DFT results

According to r²SCAN+rVV10, Bi$_{3}$CaS$_{6}$ (P2$_{1}$/m) has a states at Fermi level with spin-orbit coupling of 0.33 per eV per atom. According to r²SCAN, Sn$_{2}$Ni$_{2}$Mg$_{3}$ (R-3m) has a states at Fermi level with spin-orbit coupling of 0.34 per eV per atom.